{"formula": "monoclinic In5Te6", "sg": "C2/m", "case": "tellurium vacancy (V(Te)) diffusion, path: the easiest that leads in all three directions", "xc": "r²SCAN+rVV10 on a learned potential's paths", "Em (3D) [eV]": 1.61}
{"formula": "tetragonal Ba4Zr3TiO12", "sg": "I4mm", "case": "oxygen vacancy (V(O)) diffusion, ion charge: -2, path: the easiest that leads in all three directions", "xc": "r²SCAN on a learned potential's paths", "Em (3D) [eV]": 1.33}
{"formula": "monoclinic La3YS4", "sg": "C2/m", "case": "sulfur vacancy (V(S)) diffusion, path: the easiest that leads in all three directions", "xc": "r²SCAN on a learned potential's paths", "Em (3D) [eV]": 3.16}
{"formula": "monoclinic Ba5SrO6", "sg": "C2/m", "case": "barium vacancy (V(Ba)) diffusion, ion charge: 2, path: the easiest that leads in all three directions", "xc": "r²SCAN on a learned potential's paths", "Em (3D) [eV]": 1.38}
{"formula": "orthorhombic MnB (manganese monoboride)", "sg": "Cmcm", "case": "diffusion of interstitial boron, path: the easiest that leads in all three directions", "xc": "r²SCAN on a learned potential's paths", "Em (3D) [eV]": 2.04}
{"formula": "monoclinic SrIrO3", "case": "oxygen vacancy (V(O)) diffusion, path: the easiest that leads in all three directions", "xc": "r²SCAN on a learned potential's paths", "Em (3D) [eV]": 1.86}
{"formula": "antiperovskite Mn3CuN", "sg": "Pm-3m", "case": "Cu migration by the interstitial mechanism, path: the easiest that leads in all three directions", "xc": "r²SCAN on a learned potential's paths", "Em (3D) [eV]": 1.02}
{"formula": "Na2MgAlF7 weberite", "case": "sodium vacancy (V(Na)) diffusion, ion charge: 1, path: the easiest that leads in all three directions", "xc": "r²SCAN on a learned potential's paths", "Em (3D) [eV]": 0.58}
{"formula": "tetragonal AgZn2GaSe4", "sg": "I-42m", "case": "silver vacancy (V(Ag)) diffusion, ion charge: 1, path: the easiest that leads in all three directions", "xc": "r²SCAN on a learned potential's paths", "Em (3D) [eV]": 1.58}
{"formula": "orthorhombic LaYO3 (lanthanum yttriate)", "sg": "Ibca", "case": "oxygen vacancy (V(O)) diffusion, ion charge: -2, path: the easiest that leads in all three directions", "xc": "r²SCAN on a learned potential's paths", "Em (3D) [eV]": 0.87}
{"formula": "pabstite (BaSnSi3O9)", "case": "diffusion of interstitial barium, ion charge: 2, path: the easiest that leads in all three directions", "xc": "r²SCAN on a learned potential's paths", "Em (3D) [eV]": 3.65}
{"formula": "orthorhombic Cu2SiS3", "sg": "Cmc21", "case": "copper vacancy (V(Cu)) diffusion, ion charge: 1, path: the easiest that leads in all three directions", "xc": "r²SCAN on a learned potential's paths", "Em (3D) [eV]": 0.72}
{"formula": "G-lanthanum pyrosilicate", "sg": "P21/c", "case": "diffusion of interstitial lanthanum, ion charge: 3, path: the easiest that leads in all three directions", "xc": "r²SCAN on a learned potential's paths", "Em (3D) [eV]": 2.24}
{"formula": "Sr2PdZrO6", "sg": "P21/c", "case": "O migration by the vacancy mechanism, charge: -2, path: the easiest that leads in all three directions", "xc": "r²SCAN on a learned potential's paths", "Em (3D) [eV]": 1.08}
{"formula": "monoclinic La2O(CN2)2", "sg": "C2/c", "case": "lanthanum vacancy (V(La)) diffusion, ion charge: 3, path: the easiest that leads in all three directions", "xc": "r²SCAN on a learned potential's paths", "Em (3D) [eV]": 2.58}
{"formula": "orthorhombic HfO2 (hafnium(IV) oxide)", "sg": "Pbca", "case": "oxygen vacancy (V(O)) diffusion, ion charge: -2, path: the easiest that leads in all three directions", "xc": "r²SCAN on a learned potential's paths", "Em (3D) [eV]": 1.19}